Computed values

With PET-OMat-S (machine-learned potential), we obtain for Ce on the La site (Ce<sub>La</sub>) in Ir1 La1 Sr1 in P3m1 (1 in 9) an energy of substitution of 0.17 eV. With r²SCAN, we obtain for Cu2 Ga3 In1 Te8 in F222 a density of electronic states g(E) within roughly 0.4 eV on either side of the Fermi level of 0.488 states/eV per atom and a mixing enthalpy with respect to P-42m CuGa<sub>2</sub>Te<sub>4</sub> and P-42m CuIn<sub>2</sub>Te<sub>4</sub> of 5.809 meV per atom.